The reaction O-SiH2(NEt2)* + NH2 → O-SiH2(NEtCHMe)* + NH3 (hydrogen abstraction by a radical; following O-H* + SiH2(NEt2)2 → O-SiH2(NEt2)* + HNEt2; the grafted Si is bonded to one O of the surface) on low-cristobalite SiO2(101) carrying 4.9 single (Q³) SiOH groups per 100 Å² (simulation box cross-sectional area: 1.63 nm2) was studied in HSE06-D3(BJ)//r2SCAN+rVV10 (remark: not checked against measurements; depends by tenths of an eV on whether the radical is hydrogen-bonded; depends on whether the radical takes a hydrogen bond), where its reaction barrier with respect to the adsorbed initial state equals 0.41 eV.

The reaction Ge-H* + WF6 → Ge-F* + WHF5 (ligand's swap with surface hydrogen) on Ge(100)-(2×1):H, one H per surface dimer atom (slab model with a 1.28 nm² lateral cell) was studied in RPBE//r2SCAN+rVV10 (remark: not checked against measurements; a higher saddle may lie on the way), where its energy barrier measured from the adsorbed state equals 1.26 eV, its transition state energy with respect to the isolated reactants equals 1.46 eV, its reverse reaction barrier relative to the adsorbed product state equals 0.12 eV and its Ea,overall incl. desorption (largest energy increase from any state to a later one) equals 1.46 eV.

Within rev-vdW-DF2//r2SCAN+rVV10, the etch step (*Ge)2(*SiH)Ge• + HBr(g) → (*Ge)2(*SiH)GeBr + H(g) (the dangling bond taking Br from HBr) on Si0.5Ge0.5(100)-(2×1), with one H on each dimer atom (1.22 nm² cell) (remark: r2SCAN+rVV10 missed its lab check on barriers; a lower path may exist; no saddle was found; one random arrangement of the alloy; semilocal DFT tends to lower or remove radicals' barriers) is found to have an activation energy Ea with respect to the adsorbed reactant state of 1.01 eV.

The etch step (*N)2(*NH)SiBr + H2O(g) → (*N)2(*NH)Si(OH) + HBr(g) (H2O replacing Br) on β-Si3N4(0001) with 6.0 NH2 and 6.0 NH per nm² (1.50 nm² cell) was studied in RPBE//r2SCAN+rVV10 (remark: r2SCAN+rVV10 missed its lab check on barriers; the saddle may be that of another motion), where its activation energy Ea with respect to the adsorbed reactant state equals 1.16 eV, its barrier height relative to the separated reactants equals 1.12 eV and its activation energy of the reverse reaction starting from the adsorbed products equals 1.25 eV.